Simulation summary

Ag₂OF (space group C2/m) was studied in r2SCAN, where its ρ_calc equals 7.45 g/cm^3, its decomposition energy (negative if stable) equals 17 meV atom⁻¹, its E_coh equals 3.01 eV/atom and its DOS at EF equals 0.36 per eV per atom.

Within r2SCAN, tetragonal Mn₃Ge is found to have a ρ_calc of 7.12 g/cm^3, an E_coh of 3.54 eV/atom and a DOS at EF of 0.547 per eV per atom.

Sr₅ZnP₄ (space group Pmmn) (no spin) was studied in r2SCAN, where its ρ_calc equals 3.72 g/cm^3 and its E_coh equals 3.54 eV/atom.

MgHf₂Ta₂C₂ (space group P3̄m1) was studied in r2SCAN, where its ρ_calc equals 11.38 g/cm^3, its decomposition energy (negative if stable) equals 44 meV atom⁻¹ and its E_coh equals 7.11 eV/atom.

Within r²SCAN+U, Al₂VO₄ (space group C2/m) is found to have a ρ_calc of 4.16 g/cm^3 and a decomposition energy (negative if stable) of 50 meV atom⁻¹.

Within r2SCAN, Sr4O2(SO4)S (space group P21) is found to have a ρ_calc of 3.80 g/cm^3, a decomposition energy (negative if stable) of 136 meV atom⁻¹ and an E_coh of 4.99 eV/atom.

Within r2SCAN, GaMoO₄ (space group C2/m) is found to have a ρ_calc of 6.12 g/cm^3, a decomposition energy (negative if stable) of 11 meV atom⁻¹ and an E_coh of 5.40 eV/atom.

Within r²SCAN+U, SrCa₂CuFe₂O₇ (space group P4/mmm) is found to have a ρ_calc of 4.81 g/cm^3 and a decomposition energy (negative if stable) of 12 meV atom⁻¹.